amorphous InGaZnO4 of low density (5.53 g/cm³), O atom (bonded to 3 In at 2.06 to 2.10 Å), defect-free, quenched sample 4
functional: r²SCAN
remark: such values missed their lab check; a learned potential made the glass
nuclear quadrupole coupling constant C_Q of ¹⁷O: 3.77 MHz
EFG asymmetry parameter η: 0.60